DFT results

C4IrY3 (space group Immm) | r2SCAN | real relative permittivity (n² − k²) at 633 nm 8.0 | optical dielectric constant (imaginary part, 633 nm) 9.6
GaLa4Rh3 (space group Pmm2) | r2SCAN | real relative permittivity (n² − k²) at 633 nm 1.8 | optical dielectric constant (imaginary part, 633 nm) 23
YPt2Al5 (space group Immm) | r2SCAN | real relative permittivity (n² − k²) at 633 nm -0.48 | optical dielectric constant (imaginary part, 633 nm) 25
CdK4MgSn2 (space group P-6m2) | r2SCAN | real relative permittivity (n² − k²) at 633 nm 12 | optical dielectric constant (imaginary part, 633 nm) 17
Mg4N8Nb3Ti (space group R-3m) | r2SCAN | real relative permittivity (n² − k²) at 633 nm 5.1 | optical dielectric constant (imaginary part, 633 nm) 0.69
BaPt2Ge2 (space group Cmcm) | r2SCAN | real relative permittivity (n² − k²) at 633 nm 1.2 | optical dielectric constant (imaginary part, 633 nm) 22
CuMnTi2 (space group P4/mmm) | r2SCAN | real relative permittivity (n² − k²) at 633 nm 8.6 | optical dielectric constant (imaginary part, 633 nm) 22
Al5BaCuPd (space group Imm2) | r2SCAN | real relative permittivity (n² − k²) at 633 nm 0.92 | optical dielectric constant (imaginary part, 633 nm) 26
Rh5Ir2Zn (space group I4/mmm) | r2SCAN | real relative permittivity (n² − k²) at 633 nm -29 | optical dielectric constant (imaginary part, 633 nm) 35
LaPtGaAl2 (space group I4mm) | r2SCAN | real relative permittivity (n² − k²) at 633 nm -5.1 | optical dielectric constant (imaginary part, 633 nm) 21
AlCaGe2Pd (space group I-4m2) | r2SCAN | real relative permittivity (n² − k²) at 633 nm 1.8 | optical dielectric constant (imaginary part, 633 nm) 18
AuPt8Y3 (space group R3m) | r2SCAN | real relative permittivity (n² − k²) at 633 nm 6.1 | optical dielectric constant (imaginary part, 633 nm) 23
BaCuSn3 (space group I4mm) | r2SCAN | real relative permittivity (n² − k²) at 633 nm -2.7 | optical dielectric constant (imaginary part, 633 nm) 23
Al2Sc4Y (space group R-3m) | r2SCAN | real relative permittivity (n² − k²) at 633 nm 4.4 | optical dielectric constant (imaginary part, 633 nm) 21
Sc4Rh3Ir (space group I4/mmm) | r2SCAN | real relative permittivity (n² − k²) at 633 nm -7.5 | optical dielectric constant (imaginary part, 633 nm) 11
Pd4Sr3Zn4 (space group I-43m) | r2SCAN | real relative permittivity (n² − k²) at 633 nm -6.5 | optical dielectric constant (imaginary part, 633 nm) 9.2
BaSb2Zr (space group R-3m) | r2SCAN+rVV10 | real relative permittivity (n² − k²) at 633 nm 3.5 | optical dielectric constant (imaginary part, 633 nm) 8.5
Rh2SrY (space group P4/mmm) | r2SCAN | real relative permittivity (n² − k²) at 633 nm -3.2 | optical dielectric constant (imaginary part, 633 nm) 9.8
As2NiRh3 (space group Ibam) | r2SCAN | real relative permittivity (n² − k²) at 633 nm 5.0 | optical dielectric constant (imaginary part, 633 nm) 21
B2CuRu5Ta2 (space group P4/mbm) | r2SCAN | real relative permittivity (n² − k²) at 633 nm 12 | optical dielectric constant (imaginary part, 633 nm) 26
WTe2 (tungsten ditelluride) (space group C2/m) | r2SCAN+rVV10 | real relative permittivity (n² − k²) at 633 nm 13 | optical dielectric constant (imaginary part, 633 nm) 6.6
AuNi3Si6 (space group R-3m) | r2SCAN | real relative permittivity (n² − k²) at 633 nm 6.9 | optical dielectric constant (imaginary part, 633 nm) 20
IrMo (space group P4/mmm) | r2SCAN | real relative permittivity (n² − k²) at 633 nm 2.4 | optical dielectric constant (imaginary part, 633 nm) 36
LaYSb (space group P4/nmm) | r2SCAN+rVV10 | real relative permittivity (n² − k²) at 633 nm 5.2 | optical dielectric constant (imaginary part, 633 nm) 11
Pt2Sn3Y3 (space group P-62m) | r2SCAN | real relative permittivity (n² − k²) at 633 nm -1.9 | optical dielectric constant (imaginary part, 633 nm) 18
SSc2Te (space group P63/mmc) | r2SCAN | real relative permittivity (n² − k²) at 633 nm 2.0 | optical dielectric constant (imaginary part, 633 nm) 13
LaPdPO (space group P4/nmm) | r2SCAN | real relative permittivity (n² − k²) at 633 nm 7.7 | optical dielectric constant (imaginary part, 633 nm) 1.6
ScIr2Al (space group P4/mmm) | r2SCAN | real relative permittivity (n² − k²) at 633 nm 1.8 | optical dielectric constant (imaginary part, 633 nm) 17
BNPdSr (space group P4/nmm) | r2SCAN | real relative permittivity (n² − k²) at 633 nm 7.0 | optical dielectric constant (imaginary part, 633 nm) 5.7
Au2Ga4SrY (space group Amm2) | r2SCAN | real relative permittivity (n² − k²) at 633 nm -1.3 | optical dielectric constant (imaginary part, 633 nm) 22
Ca3LaMg8 (space group R3m) | r2SCAN | real relative permittivity (n² − k²) at 633 nm -14 | optical dielectric constant (imaginary part, 633 nm) 8.5
Pd2Sr3Zn3 (space group Cmcm) | r2SCAN | real relative permittivity (n² − k²) at 633 nm -6.9 | optical dielectric constant (imaginary part, 633 nm) 13